DFT results

compound, symmetry, theory, remark, result
P6/mmm NdGa2(0001) on P-3m1 BaMg2Sb2(0001), -, r2SCAN+rVV10 with HSE06 band edges, this method failed a lab check: a barrier's change between two metals on one substrate; 4f levels left out, Φ_Bn 0.197 eV; Φ_Bp 0.969 eV
Pna21 BeSiN2(100) on I41/amd ZrSiO4(110), -, r2SCAN+rVV10 with HSE06 band edges, -, E_v(film) - E_v(substrate) 3.50 eV; E_c(film) - E_c(substrate) 3.51 eV
Cu/Ga2AsP(001) interface, -, r2SCAN, -, interface energy per unit area 1.26 J m⁻²
P3121 Te(10-10) on Fm-3m Tl2PtCl6(111), -, r2SCAN+rVV10, -, work of separation 0.269 J m⁻²; d_min (film–substrate) 3.31 Å; interfacial dipole shift -0.445 eV
Hf2NiAl3, R-3m, r2SCAN, -, modulus of rigidity 104 GPa; modulus of elasticity in tension 250 GPa
cubic RuAl(110) deposited on monoclinic Ta2Se3(10-1), -, r2SCAN+rVV10, -, work of separation 1.56 J m⁻²; d_min (film–substrate) 2.38 Å; contact potential difference Φ(film) − Φ(substrate) 0.238 eV
P63/mmc Li3P(0001) on P63/mmc Sc2O2S(0001), -, r2SCAN+rVV10, -, work of separation 0.634 J m⁻²; d_min (film–substrate) 1.97 Å; interfacial dipole shift -0.620 eV
SnS2 on ZrNBr, -, r2SCAN+rVV10 with HSE06 band edges, this method failed a lab check: barrier for holes, E_v(bottom layer) - E_v(top layer) 0.383 eV
cubic SrTiO3(110)/tetragonal CuGaS2(101) heterojunction, -, r2SCAN+rVV10 with HSE06 band edges, -, E_v(film) - E_v(substrate) -1.96 eV; E_c(film) - E_c(substrate) -0.808 eV
"R-3m LiCoO2(10-14) on Fm-3m HoN(100), fit 2", -, r2SCAN+rVV10, -, work of separation 1.29 J m⁻²; d_min (film–substrate) 2.10 Å; interfacial dipole shift 0.287 eV
F-43m BAs(110) on I-42d CuAlS2(101), -, r2SCAN+rVV10, -, work of separation 0.772 J m⁻²; d_min (film–substrate) 1.90 Å; interfacial dipole shift -0.0913 eV
tetragonal SrCu2O2(100)/orthorhombic Ta3N5(110) heterojunction, -, r2SCAN+rVV10 with HSE06 band edges, -, E_v(film) - E_v(substrate) 0.00862 eV; E_c(film) - E_c(substrate) 0.867 eV